At the r2SCAN level, CuLaSb (space group P6_3/mmc) shows a ρ × λ parallel to the c axis of 22.20 10⁻¹⁶ Ω m².

According to r2SCAN, AgPd3Hf2 (space group P4mm) has a ρ × λ parallel to the c axis of 26.59 10⁻¹⁶ Ω m².

According to r2SCAN, Pt2Al3 (space group P-3m1) has a ρ × λ parallel to the c axis of 28.91 10⁻¹⁶ Ω m².

At the r2SCAN level, Zn2NbZr3 (space group P4/mmm) shows a ρ × λ parallel to the c axis of 24.45 10⁻¹⁶ Ω m².

According to r2SCAN, Ru2SrGeP (space group I4mm) has a ρ × λ parallel to the c axis of 12.96 10⁻¹⁶ Ω m².

According to r2SCAN, AgRh2Y3 (space group P4/mmm) (lattice parameters set to Sc3Rh2Ag values) has a ρ × λ parallel to the c axis of 16.28 10⁻¹⁶ Ω m².

At the r2SCAN level, La2InCuSi2 (space group P-6m2) (remark: doubtful: two programs disagree under PBEsol) shows a ρ × λ parallel to the c axis of 109.9 10⁻¹⁶ Ω m².

At the r2SCAN level, PtNi3Ge2 (space group P4mm) shows a ρ × λ parallel to the c axis of 33.54 10⁻¹⁶ Ω m².

According to PBEsol, MoSiB4 (space group P6/mmm) (on the lattice of MoAlB4) has a ρ × λ parallel to the c axis of 9.046 10⁻¹⁶ Ω m².

According to PBEsol, InCuAg2 (space group F-43m) has a ρ × λ parallel to the c axis of 8.742 10⁻¹⁶ Ω m².

At the r2SCAN level, Cu3NbMg2 (space group P4/mmm) shows a ρ × λ parallel to the c axis of 27.79 10⁻¹⁶ Ω m².

According to r2SCAN, LaPd2Ga3 (space group P6/mmm) (on the lattice of LaCu2Ga3) has a ρ × λ parallel to the c axis of 13.39 10⁻¹⁶ Ω m².

According to r2SCAN, Ag2SrSi2 (space group I4/mmm) (lattice parameters set to SrAg2Zn2 values) has a ρ × λ parallel to the c axis of 10.61 10⁻¹⁶ Ω m².

According to r2SCAN, LuCuAl (space group P63/mmc) has a ρ × λ parallel to the c axis of 6.887 10⁻¹⁶ Ω m².

According to r2SCAN, ZnAg3V2 (space group P4/mmm) (lattice parameters set to V2Pt3Zn values) has a ρ × λ parallel to the c axis of 20.07 10⁻¹⁶ Ω m².

According to PBEsol, Cu2Si (space group P4/nmm) (on the lattice of Ni2Si) has a ρ × λ parallel to the c axis of 10.33 10⁻¹⁶ Ω m².